Calculated properties

* Cr5MnSi2 in P-4m2, neutral Mn vacancy, 32-atom cell: r2SCAN+rVV10 density of states within about 0.4 eV of the Fermi energy 0.717 states/eV per atom
* Au5BiS4 in No. 2: GGA-PBEsol Debye temperature derived from elastic moduli 134.4 K
* B2AsP in No. 115: QSGW calculated energy band gap 1.92 eV
* GaAl2P2Sb in No. 119: HSE electron band mass 0.36 mₑ